Simulation summary

Q: What does r²SCAN+rVV10 give for a T-phase (P4mm) PbZr₀.₅Ti₀.₅O₃ (001) layer between two grounded V (001) contacts (17 cation planes thick, ending in (Zr,Ti)O2, ordered alloy, bcc V strained to fit the film, abrupt single-domain model, at the interface that the polarization points away from) (remark: not checked against measurements; the electrode is strained by up to 5.3%)?
A: The areal density of contacts between oxygen in the film and vanadium in the electrode is 12.6 per nm², the minimum distance between O in the film and V in the electrode is 1.91 Å, the mean separation of film O and electrode V atoms in contact across the interface is 1.92 Å, the areal density of contacts between titanium in the film and vanadium in the electrode is 12.6 per nm², the minimum distance between Ti in the film and V in the electrode is 3.05 Å and the mean separation of film Ti and electrode V atoms in contact across the interface is 3.06 Å.